First-principles data

(11-20) Ba6 Cd7 Ge30 K2 Sn9 surface (R3) | r2SCAN+rVV10 | E_surf: 0.77 J m-2
(150) B4 Mo3 surface (Immm) | GGA-PBEsol | E_surf: 2.42 J m-2